Q: What does r²SCAN+D3(BJ) give for Mg₆ZnS₇ [R-3m] (+2% [0001] uniaxial strain, lateral dimensions fixed)?
A: The directionally averaged hole effective mass (harmonic mean) is 0.994 mₑ.